Relaxed structures from a DFT study of the etch step (*O)2SiF2 + HF(g) + NH3(g) → (*O)SiF3 + *OH + NH3(g) (HF breaking the Si-O back bond, with NH3 as the proton's relay; once the site has reacted with 1 HF) on amorphous SiO2 with 1.4 free OH per nm²

They can include metastable forms, forms that only their symmetry keeps from distorting, and reference structures, such as a clean host or a free molecule. Many lattices were held, and may come from another functional. Learned potentials proposed many of the starting structures, and made any amorphous part.

A slab (3 F, 12 H, 1 N, 57 O and 29 Si atoms), relaxed in r2SCAN+rVV10 with the first 34 atoms held:
102
Lattice="12.0481 0 0 -0.1842 12.0409 0 0 0 25" pbc="T T F"
H 6.495 8.504 6
H 1.397 2.37 6.221
H 5.891 4.253 6.189
H 11.44 11.547 6.235
O 0.269 11.591 6.618
O 0.771 2.226 6.933
O 8.161 3.645 7.092
H 10.633 4.226 7.212
Si 6.606 3.958 7.436
Si 6.571 8.685 7.449
Si 0.771 0.764 7.654
O 7.192 10.182 7.744
H 2.94 4.14 7.884
Si 9.444 3.98 8.027
O 5.941 2.668 8.148
O 7.549 7.546 8.092
O 5.076 8.57 8.086
O 2.237 0.405 8.21
O 6.488 5.182 8.481
O 9.145 0.083 8.704
O 11.695 0.874 8.784
O 9.067 5.368 8.81
O 3.884 10.753 8.875
O 9.703 2.679 8.951
Si 7.654 6.183 8.968
Si 7.948 10.878 9.001
Si 3.326 0.06 9.347
Si 10.2 1.178 9.301
Si 4.285 9.267 9.312
O 8.806 9.659 9.647
O 2.968 8.441 9.835
O 6.863 11.426 10.101
O 5.329 9.28 10.562
O 2.308 11.819 10.685
Si 2.948 4.297 9.367
O 4.472 1.152 9.648
Si 5.324 2.515 9.627
O 2.964 5.886 9.585
O 4.322 3.715 9.996
O 1.724 3.632 10.225
O 7.336 6.42 10.535
O 6.576 2.626 10.638
Si 2.844 7.067 10.652
O 10.48 1.101 10.876
Si 9.113 9.478 11.294
O 1.426 6.943 11.422
O 9.129 3.25 11.54
Si 7.715 2.483 11.744
O 4.1 7.117 11.686
Si 7.089 11.597 11.675
O 8.135 0.914 11.842
Si 1.329 3.356 11.788
O 8.972 7.938 11.8
O 10.534 10.07 11.817
Si 10.431 2.326 11.929
O 11.766 3.216 11.898
Si 5.038 8.433 11.941
Si 7.651 6.995 12.014
O 7.967 10.316 12.086
Si 2.028 0.295 12.168
O 2.007 1.939 12.245
O 6.432 7.925 12.534
O 0.361 11.785 12.552
O 5.803 11.886 12.623
O 1.746 4.677 12.695
Si 1.125 6.21 12.837
O 4.269 9.435 12.913
O 7.772 5.799 13.1
O 11.583 5.987 13.132
Si 11.33 10.695 13.109
O 7.164 2.885 13.178
O 2.915 11.751 13.24
O 10.196 1.641 13.358
O 0.116 9.497 13.823
O 1.627 7.261 13.985
Si 3.667 10.498 13.955
Si 9.314 0.559 14.229
O 10.243 11.374 14.172
Si 6.268 0.005 14.254
O 7.707 11.72 14.305
O 9.621 4.929 14.642
Si 10.949 5.803 14.599
Si 8.041 5.388 14.66
Si 1.271 8.722 14.69
Si 7.34 2.559 14.756
O 2.589 9.663 14.814
O 4.918 11.084 14.854
O 6.133 1.468 14.984
O 8.724 1.786 15.242
F 10.662 7.238 15.2
O 7.29 4.072 15.328
F -0.029 5.113 15.539
O 7.747 6.675 15.565
O 0.828 8.506 16.224
H -0.037 8.119 16.385
H 8.151 6.598 16.454
H 9.804 3.124 16.685
H 11.19 3.726 17.326
N 10.19 3.64 17.474
H 9.638 4.961 17.572
F 9.291 5.94 17.609
H 10.042 3.089 18.313

A slab (3 F, 12 H, 1 N, 57 O and 29 Si atoms), relaxed in r2SCAN+rVV10 with the first 34 atoms held:
102
Lattice="12.0481 0 0 -0.1842 12.0409 0 0 0 25" pbc="T T F"
H 6.495 8.504 6
H 1.397 2.37 6.221
H 5.891 4.253 6.189
H 11.44 11.547 6.235
O 0.269 11.591 6.618
O 0.771 2.226 6.933
O 8.161 3.645 7.092
H 10.633 4.226 7.212
Si 6.606 3.958 7.436
Si 6.571 8.685 7.449
Si 0.771 0.764 7.654
O 7.192 10.182 7.744
H 2.94 4.14 7.884
Si 9.444 3.98 8.027
O 5.941 2.668 8.148
O 7.549 7.546 8.092
O 5.076 8.57 8.086
O 2.237 0.405 8.21
O 6.488 5.182 8.481
O 9.145 0.083 8.704
O 11.695 0.874 8.784
O 9.067 5.368 8.81
O 3.884 10.753 8.875
O 9.703 2.679 8.951
Si 7.654 6.183 8.968
Si 7.948 10.878 9.001
Si 3.326 0.06 9.347
Si 10.2 1.178 9.301
Si 4.285 9.267 9.312
O 8.806 9.659 9.647
O 2.968 8.441 9.835
O 6.863 11.426 10.101
O 5.329 9.28 10.562
O 2.308 11.819 10.685
Si 3.031 4.282 9.375
O 4.469 1.14 9.641
Si 5.363 2.462 9.623
O 3.03 5.871 9.586
O 4.42 3.702 10.025
O 1.814 3.587 10.205
O 6.703 2.324 10.53
O 7.31 6.403 10.533
Si 2.841 7.056 10.643
O 10.377 1.077 10.888
Si 9.122 9.432 11.261
O 1.406 6.931 11.369
O 9.099 3.195 11.614
O 11.767 3.214 11.729
O 4.097 7.103 11.678
O 10.569 10.014 11.666
Si 7.049 11.512 11.697
Si 7.692 2.443 11.767
Si 1.337 3.36 11.754
O 8.958 7.906 11.763
Si 10.466 2.317 11.943
Si 5.016 8.424 11.941
Si 7.635 6.984 12.01
O 7.983 10.276 12.077
Si 1.981 0.296 12.151
O 8.149 0.837 12.192
O 1.973 1.936 12.254
O 6.422 7.931 12.533
O 0.297 11.8 12.474
O 1.725 4.691 12.636
O 5.735 11.805 12.581
Si 1.047 6.208 12.787
O 4.204 9.408 12.902
O 6.856 2.977 12.999
Si 11.261 10.689 12.986
O 7.765 5.802 13.103
O 11.523 6.031 13.078
O 2.839 11.727 13.234
O 10.309 1.649 13.383
O 0.046 9.538 13.762
Si 9.093 0.546 13.867
O 1.573 7.27 13.923
Si 3.563 10.456 13.942
O 10.021 11.335 13.874
Si 5.971 11.981 14.238
O 7.56 11.628 14.38
Si 7.059 2.608 14.569
F 11.765 4.207 14.591
Si 10.85 5.689 14.554
F 10.053 7.16 14.593
Si 1.156 8.703 14.633
Si 7.941 5.365 14.675
O 5.926 1.46 14.829
O 9.467 4.812 14.768
O 2.477 9.645 14.801
O 4.808 11.036 14.849
O 8.485 1.844 14.855
O 7.04 4.081 15.225
H 11.204 3.276 15.64
H 8.071 7.345 15.589
O 7.533 6.552 15.688
H 9.741 2.47 15.802
F 11.56 6.029 15.99
O 0.629 8.475 16.134
N 10.595 2.757 16.337
H 0.105 7.677 16.284
H 11.07 1.95 16.73
H 10.332 3.406 17.073

A slab (3 F, 12 H, 1 N, 57 O and 29 Si atoms), relaxed in r2SCAN+rVV10 with the first 34 atoms held:
102
Lattice="12.0481 0 0 -0.1842 12.0409 0 0 0 25" pbc="T T F"
H 6.495 8.504 6
H 1.397 2.37 6.221
H 5.891 4.253 6.189
H 11.44 11.547 6.235
O 0.269 11.591 6.618
O 0.771 2.226 6.933
O 8.161 3.645 7.092
H 10.633 4.226 7.212
Si 6.606 3.958 7.436
Si 6.571 8.685 7.449
Si 0.771 0.764 7.654
O 7.192 10.182 7.744
H 2.94 4.14 7.884
Si 9.444 3.98 8.027
O 5.941 2.668 8.148
O 7.549 7.546 8.092
O 5.076 8.57 8.086
O 2.237 0.405 8.21
O 6.488 5.182 8.481
O 9.145 0.083 8.704
O 11.695 0.874 8.784
O 9.067 5.368 8.81
O 3.884 10.753 8.875
O 9.703 2.679 8.951
Si 7.654 6.183 8.968
Si 7.948 10.878 9.001
Si 3.326 0.06 9.347
Si 10.2 1.178 9.301
Si 4.285 9.267 9.312
O 8.806 9.659 9.647
O 2.968 8.441 9.835
O 6.863 11.426 10.101
O 5.329 9.28 10.562
O 2.308 11.819 10.685
Si 3.05 4.295 9.372
O 3.104 5.887 9.548
O 4.469 1.138 9.635
Si 5.363 2.458 9.622
O 4.426 3.698 10.028
O 1.829 3.646 10.227
O 6.692 2.317 10.538
O 7.305 6.385 10.54
Si 2.859 7.045 10.625
O 10.357 1.067 10.886
O 1.417 6.863 11.309
Si 9.13 9.446 11.259
O 9.093 3.193 11.584
O 11.767 3.183 11.681
O 4.101 7.107 11.679
O 8.956 7.912 11.73
O 10.576 10.016 11.674
Si 7.053 11.522 11.697
Si 7.689 2.451 11.765
Si 1.324 3.366 11.756
Si 10.454 2.318 11.935
Si 5.015 8.427 11.941
Si 7.647 6.99 11.999
Si 1.977 0.303 12.147
O 7.985 10.283 12.077
O 8.135 0.849 12.198
O 1.985 1.945 12.244
O 6.422 7.918 12.545
O 0.287 11.824 12.461
O 5.735 11.803 12.583
O 1.63 4.675 12.703
Si 0.984 6.221 12.748
O 11.456 6.122 12.95
O 4.229 9.409 12.923
O 6.873 3.023 12.998
Si 11.263 10.708 12.992
O 7.847 5.846 13.139
O 2.826 11.716 13.233
O 10.312 1.635 13.368
O 1.566 7.29 13.847
O 0.075 9.584 13.772
Si 9.107 0.556 13.885
F 10.307 4.332 13.925
O 10.018 11.333 13.881
Si 3.563 10.458 13.951
Si 5.974 11.998 14.236
Si 10.502 5.931 14.328
F 10.125 7.515 14.319
O 7.563 11.648 14.39
Si 7.079 2.629 14.561
Si 1.162 8.693 14.605
O 5.938 1.484 14.811
Si 7.612 5.573 14.76
O 2.491 9.625 14.811
O 8.502 1.869 14.857
O 4.807 11.057 14.852
H 6.465 7.467 14.975
O 7.061 4.084 15.253
O 9.101 5.688 15.381
O 6.51 6.587 15.358
F 11.599 5.786 15.527
H 9.631 2.763 15.836
O 0.632 8.379 16.096
H 11.06 3.572 16.234
H 9.608 4.401 16.197
H 0.126 7.565 16.188
N 10.072 3.475 16.459
H 9.944 3.243 17.438

A slab (3 F, 12 H, 1 N, 57 O and 29 Si atoms), relaxed in r2SCAN+rVV10 with the first 34 atoms held:
102
Lattice="12.0481 0 0 -0.1842 12.0409 0 0 0 25" pbc="T T F"
H 6.495 8.504 6
H 1.397 2.37 6.221
H 5.891 4.253 6.189
H 11.44 11.547 6.235
O 0.269 11.591 6.618
O 0.771 2.226 6.933
O 8.161 3.645 7.092
H 10.633 4.226 7.212
Si 6.606 3.958 7.436
Si 6.571 8.685 7.449
Si 0.771 0.764 7.654
O 7.192 10.182 7.744
H 2.94 4.14 7.884
Si 9.444 3.98 8.027
O 5.941 2.668 8.148
O 7.549 7.546 8.092
O 5.076 8.57 8.086
O 2.237 0.405 8.21
O 6.488 5.182 8.481
O 9.145 0.083 8.704
O 11.695 0.874 8.784
O 9.067 5.368 8.81
O 3.884 10.753 8.875
O 9.703 2.679 8.951
Si 7.654 6.183 8.968
Si 7.948 10.878 9.001
Si 3.326 0.06 9.347
Si 10.2 1.178 9.301
Si 4.285 9.267 9.312
O 8.806 9.659 9.647
O 2.968 8.441 9.835
O 6.863 11.426 10.101
O 5.329 9.28 10.562
O 2.308 11.819 10.685
Si 3.039 4.279 9.373
O 4.468 1.14 9.636
Si 5.369 2.459 9.626
O 3.081 5.874 9.557
O 4.414 3.693 10.029
O 1.809 3.635 10.228
O 6.7 2.349 10.533
O 7.313 6.418 10.533
Si 2.87 7.045 10.618
O 10.396 1.074 10.882
O 1.433 6.876 11.333
Si 9.113 9.432 11.269
O 9.098 3.193 11.599
O 4.11 7.098 11.681
O 10.562 10 11.695
Si 7.061 11.531 11.701
Si 7.686 2.446 11.78
O 11.755 3.224 11.756
Si 1.323 3.342 11.759
O 8.957 7.9 11.786
Si 10.449 2.307 11.945
Si 5.012 8.451 11.944
Si 7.621 6.985 12.023
O 7.979 10.277 12.074
Si 1.976 0.28 12.154
O 8.139 0.85 12.162
O 1.962 1.923 12.241
O 6.411 7.952 12.53
O 0.301 11.771 12.48
O 5.74 11.784 12.589
O 1.688 4.658 12.698
Si 1.083 6.194 12.761
O 4.161 9.399 12.898
O 6.861 2.989 13.011
O 11.525 6.037 12.992
Si 11.239 10.7 13.014
H 4.856 5.83 13.146
O 7.689 5.82 13.142
O 2.827 11.718 13.246
O 10.327 1.629 13.372
O 0.011 9.526 13.8
O 5.159 5.386 13.944
O 1.585 7.266 13.881
O 10.031 11.34 13.922
Si 9.12 0.581 13.956
Si 3.564 10.459 13.957
F 9.85 4.465 14.237
Si 5.988 11.985 14.246
Si 10.705 5.769 14.337
O 7.578 11.634 14.383
Si 6.686 5.522 14.467
Si 7.087 2.618 14.59
Si 1.149 8.692 14.605
F 9.808 6.999 14.696
O 5.941 1.458 14.825
O 2.467 9.626 14.808
O 4.814 11.03 14.847
O 8.502 1.871 14.856
O 7.003 4.085 15.247
O 6.855 6.697 15.534
F 11.683 5.543 15.559
O 0.499 8.326 16.043
H 7.582 6.694 16.216
H 0.817 7.522 16.462
H 9.444 7.566 17.162
N 8.802 6.834 17.449
H 9.357 6.004 17.631
H 8.391 7.117 18.332

A slab (3 F, 12 H, 1 N, 57 O and 29 Si atoms), relaxed in r2SCAN+rVV10 with the first 34 atoms held:
102
Lattice="12.0481 0 0 -0.1842 12.0409 0 0 0 25" pbc="T T F"
H 6.495 8.504 6
H 1.397 2.37 6.221
H 5.891 4.253 6.189
H 11.44 11.547 6.235
O 0.269 11.591 6.618
O 0.771 2.226 6.933
O 8.161 3.645 7.092
H 10.633 4.226 7.212
Si 6.606 3.958 7.436
Si 6.571 8.685 7.449
Si 0.771 0.764 7.654
O 7.192 10.182 7.744
H 2.94 4.14 7.884
Si 9.444 3.98 8.027
O 5.941 2.668 8.148
O 7.549 7.546 8.092
O 5.076 8.57 8.086
O 2.237 0.405 8.21
O 6.488 5.182 8.481
O 9.145 0.083 8.704
O 11.695 0.874 8.784
O 9.067 5.368 8.81
O 3.884 10.753 8.875
O 9.703 2.679 8.951
Si 7.654 6.183 8.968
Si 7.948 10.878 9.001
Si 3.326 0.06 9.347
Si 10.2 1.178 9.301
Si 4.285 9.267 9.312
O 8.806 9.659 9.647
O 2.968 8.441 9.835
O 6.863 11.426 10.101
O 5.329 9.28 10.562
O 2.308 11.819 10.685
Si 3.039 4.278 9.373
O 4.468 1.14 9.636
Si 5.369 2.459 9.626
O 3.079 5.873 9.556
O 4.414 3.693 10.029
O 1.809 3.632 10.227
O 6.7 2.35 10.533
O 7.311 6.418 10.533
Si 2.872 7.044 10.617
O 10.395 1.073 10.881
O 1.437 6.877 11.337
Si 9.112 9.43 11.268
O 9.098 3.191 11.602
O 4.114 7.095 11.678
O 10.562 9.996 11.692
Si 7.06 11.529 11.701
Si 7.685 2.446 11.782
O 11.756 3.221 11.757
Si 1.324 3.339 11.759
O 8.954 7.898 11.786
Si 10.449 2.305 11.946
Si 5.012 8.45 11.943
Si 7.618 6.985 12.024
O 7.979 10.275 12.073
Si 1.975 0.277 12.154
O 8.137 0.849 12.162
O 1.963 1.92 12.242
O 6.41 7.955 12.531
O 0.3 11.767 12.478
O 5.737 11.778 12.587
O 1.695 4.654 12.697
Si 1.087 6.189 12.762
O 4.154 9.395 12.894
O 6.857 2.989 13.01
O 11.529 6.026 12.982
Si 11.238 10.696 13.011
O 7.681 5.819 13.143
H 4.866 5.843 13.175
O 2.823 11.713 13.248
O 10.328 1.623 13.371
O 0.009 9.521 13.796
O 1.581 7.261 13.886
O 10.029 11.334 13.92
Si 9.118 0.576 13.954
O 5.162 5.427 13.991
Si 3.562 10.454 13.956
F 9.834 4.477 14.224
Si 5.986 11.979 14.243
Si 10.697 5.775 14.322
O 7.576 11.628 14.38
Si 6.702 5.526 14.486
Si 7.084 2.613 14.588
Si 1.145 8.69 14.604
F 9.811 7.02 14.654
O 5.939 1.452 14.821
O 2.465 9.619 14.808
O 4.813 11.023 14.845
O 8.5 1.866 14.851
O 7.003 4.077 15.251
F 11.658 5.55 15.556
O 6.916 6.686 15.561
O 0.487 8.332 16.04
H 7.664 6.663 16.221
H 0.851 7.573 16.501
H 9.567 7.514 17.111
N 8.934 6.781 17.417
H 9.496 5.952 17.581
H 8.555 7.061 18.315

A slab (3 F, 12 H, 1 N, 57 O and 29 Si atoms), relaxed in r2SCAN+rVV10 with the first 34 atoms held:
102
Lattice="12.0481 0 0 -0.1842 12.0409 0 0 0 25" pbc="T T F"
H 6.495 8.504 6
H 1.397 2.37 6.221
H 5.891 4.253 6.189
H 11.44 11.547 6.235
O 0.269 11.591 6.618
O 0.771 2.226 6.933
O 8.161 3.645 7.092
H 10.633 4.226 7.212
Si 6.606 3.958 7.436
Si 6.571 8.685 7.449
Si 0.771 0.764 7.654
O 7.192 10.182 7.744
H 2.94 4.14 7.884
Si 9.444 3.98 8.027
O 5.941 2.668 8.148
O 7.549 7.546 8.092
O 5.076 8.57 8.086
O 2.237 0.405 8.21
O 6.488 5.182 8.481
O 9.145 0.083 8.704
O 11.695 0.874 8.784
O 9.067 5.368 8.81
O 3.884 10.753 8.875
O 9.703 2.679 8.951
Si 7.654 6.183 8.968
Si 7.948 10.878 9.001
Si 3.326 0.06 9.347
Si 10.2 1.178 9.301
Si 4.285 9.267 9.312
O 8.806 9.659 9.647
O 2.968 8.441 9.835
O 6.863 11.426 10.101
O 5.329 9.28 10.562
O 2.308 11.819 10.685
Si 3.029 4.285 9.375
O 4.467 1.143 9.638
Si 5.362 2.466 9.625
O 3.032 5.875 9.584
O 4.413 3.704 10.023
O 1.809 3.608 10.22
O 6.693 2.355 10.541
O 7.304 6.426 10.526
Si 2.849 7.057 10.644
O 10.397 1.076 10.883
Si 9.122 9.439 11.268
O 1.415 6.905 11.382
O 9.103 3.197 11.605
O 4.095 7.11 11.687
O 10.572 10 11.696
Si 7.064 11.532 11.699
Si 7.694 2.443 11.774
O 11.765 3.223 11.755
Si 1.335 3.346 11.76
O 8.958 7.908 11.785
Si 10.461 2.312 11.939
Si 5.012 8.439 11.944
Si 7.614 7.003 12.004
O 7.989 10.286 12.075
Si 1.988 0.282 12.158
O 8.154 0.85 12.162
O 1.969 1.924 12.249
O 6.418 7.957 12.533
O 0.316 11.766 12.488
O 5.751 11.812 12.593
O 1.714 4.662 12.684
Si 1.067 6.188 12.799
O 4.198 9.423 12.894
O 6.885 2.976 13.024
Si 11.264 10.683 13.018
O 7.701 5.805 13.079
O 11.522 5.935 13.066
O 2.851 11.733 13.244
O 10.331 1.642 13.374
O 0.023 9.514 13.81
Si 9.14 0.564 13.939
O 1.521 7.256 13.947
O 10.049 11.338 13.915
Si 3.583 10.466 13.951
Si 6 11.99 14.249
O 7.59 11.641 14.378
Si 10.884 5.732 14.535
Si 7.123 2.597 14.593
O 9.54 4.879 14.57
Si 7.972 5.376 14.63
Si 1.165 8.711 14.666
O 2.498 9.63 14.792
O 5.967 1.466 14.853
O 8.54 1.85 14.887
O 4.828 11.044 14.851
F 10.621 7.169 15.143
O 7.139 4.082 15.233
F 11.952 5.014 15.453
O 7.724 6.649 15.566
O 0.725 8.493 16.199
H 9.65 2.921 16.36
H 8.162 6.547 16.433
H -0.12 8.068 16.368
H 11.06 3.309 17.103
N 10.05 3.334 17.203
H 9.642 4.687 17.365
F 9.386 5.698 17.444
H 9.799 2.746 17.99

A slab (3 F, 12 H, 1 N, 57 O and 29 Si atoms), relaxed in r2SCAN+rVV10 with the first 34 atoms held:
102
Lattice="12.0481 0 0 -0.1842 12.0409 0 0 0 25" pbc="T T F"
H 6.495 8.504 6
H 1.397 2.37 6.221
H 5.891 4.253 6.189
H 11.44 11.547 6.235
O 0.269 11.591 6.618
O 0.771 2.226 6.933
O 8.161 3.645 7.092
H 10.633 4.226 7.212
Si 6.606 3.958 7.436
Si 6.571 8.685 7.449
Si 0.771 0.764 7.654
O 7.192 10.182 7.744
H 2.94 4.14 7.884
Si 9.444 3.98 8.027
O 5.941 2.668 8.148
O 7.549 7.546 8.092
O 5.076 8.57 8.086
O 2.237 0.405 8.21
O 6.488 5.182 8.481
O 9.145 0.083 8.704
O 11.695 0.874 8.784
O 9.067 5.368 8.81
O 3.884 10.753 8.875
O 9.703 2.679 8.951
Si 7.654 6.183 8.968
Si 7.948 10.878 9.001
Si 3.326 0.06 9.347
Si 10.2 1.178 9.301
Si 4.285 9.267 9.312
O 8.806 9.659 9.647
O 2.968 8.441 9.835
O 6.863 11.426 10.101
O 5.329 9.28 10.562
O 2.308 11.819 10.685
Si 3.033 4.281 9.375
O 4.47 1.139 9.641
Si 5.365 2.461 9.623
O 3.03 5.87 9.583
O 4.422 3.701 10.024
O 1.816 3.585 10.202
O 6.705 2.322 10.53
O 7.314 6.402 10.534
Si 2.841 7.055 10.641
O 10.378 1.076 10.887
Si 9.123 9.432 11.26
O 1.404 6.929 11.363
O 9.101 3.195 11.612
O 11.771 3.214 11.727
O 4.098 7.102 11.676
O 10.57 10.015 11.661
Si 7.051 11.512 11.696
Si 7.694 2.443 11.766
Si 1.34 3.36 11.752
O 8.959 7.906 11.765
Si 10.468 2.318 11.941
Si 5.015 8.424 11.941
Si 7.636 6.983 12.012
O 7.985 10.276 12.076
Si 1.983 0.297 12.15
O 8.151 0.836 12.191
O 1.978 1.938 12.254
O 6.422 7.931 12.532
O 0.298 11.804 12.471
O 1.729 4.691 12.633
O 5.736 11.807 12.58
Si 1.05 6.208 12.783
O 4.204 9.407 12.902
O 6.857 2.976 12.998
Si 11.264 10.69 12.98
O 7.765 5.804 13.106
O 11.527 6.034 13.077
O 2.84 11.727 13.233
O 10.311 1.65 13.382
O 0.052 9.536 13.75
Si 9.095 0.546 13.864
O 1.582 7.27 13.917
Si 3.564 10.455 13.942
O 10.025 11.336 13.869
Si 5.973 11.981 14.236
O 7.562 11.629 14.377
Si 7.062 2.607 14.568
F 11.776 4.206 14.584
Si 10.855 5.684 14.551
F 10.055 7.154 14.599
Si 1.158 8.702 14.626
Si 7.949 5.361 14.676
O 5.927 1.46 14.828
O 9.474 4.803 14.758
O 2.477 9.645 14.801
O 4.81 11.036 14.847
O 8.487 1.842 14.853
O 7.043 4.079 15.224
H 11.217 3.266 15.613
H 8.113 7.322 15.626
O 7.551 6.542 15.701
H 9.752 2.464 15.786
F 11.563 6.017 15.99
O 0.619 8.472 16.122
N 10.622 2.725 16.308
H 0.106 7.667 16.274
H 11.102 1.897 16.649
H 10.39 3.341 17.081

A slab (3 F, 12 H, 1 N, 57 O and 29 Si atoms), relaxed in r2SCAN+rVV10 with the first 34 atoms held:
102
Lattice="12.0481 0 0 -0.1842 12.0409 0 0 0 25" pbc="T T F"
H 6.495 8.504 6
H 1.397 2.37 6.221
H 5.891 4.253 6.189
H 11.44 11.547 6.235
O 0.269 11.591 6.618
O 0.771 2.226 6.933
O 8.161 3.645 7.092
H 10.633 4.226 7.212
Si 6.606 3.958 7.436
Si 6.571 8.685 7.449
Si 0.771 0.764 7.654
O 7.192 10.182 7.744
H 2.94 4.14 7.884
Si 9.444 3.98 8.027
O 5.941 2.668 8.148
O 7.549 7.546 8.092
O 5.076 8.57 8.086
O 2.237 0.405 8.21
O 6.488 5.182 8.481
O 9.145 0.083 8.704
O 11.695 0.874 8.784
O 9.067 5.368 8.81
O 3.884 10.753 8.875
O 9.703 2.679 8.951
Si 7.654 6.183 8.968
Si 7.948 10.878 9.001
Si 3.326 0.06 9.347
Si 10.2 1.178 9.301
Si 4.285 9.267 9.312
O 8.806 9.659 9.647
O 2.968 8.441 9.835
O 6.863 11.426 10.101
O 5.329 9.28 10.562
O 2.308 11.819 10.685
Si 3.031 4.286 9.375
O 4.467 1.143 9.638
Si 5.363 2.466 9.625
O 3.037 5.876 9.581
O 4.414 3.704 10.023
O 1.81 3.61 10.219
O 6.693 2.355 10.542
O 7.305 6.426 10.525
Si 2.849 7.056 10.643
O 10.396 1.075 10.882
Si 9.122 9.439 11.268
O 1.414 6.9 11.377
O 9.105 3.198 11.604
O 4.094 7.111 11.688
O 10.571 10.002 11.695
Si 7.064 11.533 11.699
Si 7.695 2.444 11.773
O 11.766 3.222 11.752
Si 1.336 3.346 11.759
O 8.957 7.909 11.785
Si 10.461 2.312 11.938
Si 5.012 8.439 11.944
Si 7.614 7.002 12.004
O 7.987 10.286 12.076
Si 1.988 0.283 12.157
O 8.155 0.851 12.161
O 1.972 1.925 12.248
O 6.417 7.955 12.534
O 0.314 11.771 12.485
O 5.751 11.815 12.593
O 1.714 4.662 12.684
Si 1.065 6.187 12.795
O 4.2 9.424 12.894
O 6.888 2.978 13.024
Si 11.264 10.686 13.016
O 7.705 5.803 13.077
O 11.521 5.931 13.063
O 2.848 11.732 13.244
O 10.331 1.645 13.373
O 0.026 9.519 13.807
Si 9.14 0.567 13.94
O 1.521 7.259 13.939
O 10.048 11.34 13.914
Si 3.583 10.467 13.951
Si 5.999 11.993 14.249
O 7.59 11.644 14.378
Si 10.876 5.759 14.532
Si 7.125 2.599 14.593
O 9.541 4.891 14.58
Si 7.971 5.379 14.63
Si 1.164 8.711 14.662
O 2.499 9.627 14.793
O 5.968 1.469 14.852
O 8.542 1.852 14.889
O 4.828 11.047 14.851
F 10.594 7.208 15.101
O 7.14 4.084 15.233
F 11.945 5.074 15.474
O 7.714 6.652 15.564
O 0.72 8.484 16.192
H 9.666 2.977 16.398
H 8.164 6.564 16.427
H 11.909 8.091 16.359
H 11.072 3.379 17.142
N 10.061 3.4 17.238
H 9.654 4.757 17.382
F 9.401 5.769 17.446
H 9.809 2.819 18.03

A slab (3 F, 12 H, 1 N, 57 O and 29 Si atoms), relaxed in r2SCAN+rVV10 with the first 34 atoms held:
102
Lattice="12.0481 0 0 -0.1842 12.0409 0 0 0 25" pbc="T T F"
H 6.495 8.504 6
H 1.397 2.37 6.221
H 5.891 4.253 6.189
H 11.44 11.547 6.235
O 0.269 11.591 6.618
O 0.771 2.226 6.933
O 8.161 3.645 7.092
H 10.633 4.226 7.212
Si 6.606 3.958 7.436
Si 6.571 8.685 7.449
Si 0.771 0.764 7.654
O 7.192 10.182 7.744
H 2.94 4.14 7.884
Si 9.444 3.98 8.027
O 5.941 2.668 8.148
O 7.549 7.546 8.092
O 5.076 8.57 8.086
O 2.237 0.405 8.21
O 6.488 5.182 8.481
O 9.145 0.083 8.704
O 11.695 0.874 8.784
O 9.067 5.368 8.81
O 3.884 10.753 8.875
O 9.703 2.679 8.951
Si 7.654 6.183 8.968
Si 7.948 10.878 9.001
Si 3.326 0.06 9.347
Si 10.2 1.178 9.301
Si 4.285 9.267 9.312
O 8.806 9.659 9.647
O 2.968 8.441 9.835
O 6.863 11.426 10.101
O 5.329 9.28 10.562
O 2.308 11.819 10.685
Si 3.027 4.285 9.375
O 4.467 1.143 9.639
Si 5.362 2.466 9.624
O 3.029 5.875 9.584
O 4.411 3.704 10.022
O 1.808 3.608 10.219
O 6.691 2.357 10.543
O 7.307 6.425 10.526
Si 2.848 7.057 10.645
O 10.398 1.076 10.882
Si 9.123 9.439 11.268
O 1.415 6.907 11.384
O 9.103 3.197 11.606
O 4.096 7.11 11.686
O 10.573 10.002 11.695
Si 7.065 11.532 11.699
Si 7.694 2.442 11.774
O 11.764 3.223 11.757
Si 1.334 3.346 11.76
O 8.96 7.908 11.785
Si 10.46 2.311 11.939
Si 5.013 8.438 11.943
Si 7.617 7.002 12.005
O 7.99 10.285 12.075
Si 1.99 0.282 12.158
O 8.154 0.85 12.159
O 1.968 1.924 12.249
O 6.419 7.956 12.532
O 0.318 11.765 12.49
O 5.752 11.81 12.594
O 1.714 4.663 12.684
Si 1.068 6.188 12.8
O 4.2 9.422 12.894
O 6.887 2.974 13.027
Si 11.266 10.681 13.018
O 7.706 5.805 13.082
O 11.524 5.936 13.069
O 2.854 11.734 13.243
O 10.332 1.639 13.373
O 0.025 9.511 13.807
Si 9.143 0.561 13.942
O 1.525 7.255 13.948
Si 3.585 10.467 13.95
O 10.052 11.335 13.919
Si 6.003 11.988 14.249
O 7.593 11.638 14.378
Si 10.885 5.735 14.538
Si 7.126 2.595 14.595
O 9.543 4.88 14.575
Si 7.975 5.375 14.633
Si 1.168 8.711 14.665
O 2.499 9.632 14.791
O 5.972 1.464 14.853
O 8.543 1.846 14.89
O 4.831 11.042 14.851
F 10.622 7.171 15.147
O 7.142 4.08 15.234
F 11.957 5.018 15.454
O 7.726 6.648 15.57
O 0.726 8.494 16.197
H 9.656 2.898 16.387
H 8.157 6.541 16.441
H -0.121 8.075 16.366
H 11.097 3.364 17.012
N 10.099 3.34 17.193
H 9.651 4.682 17.371
F 9.373 5.685 17.456
H 9.94 2.751 18.003
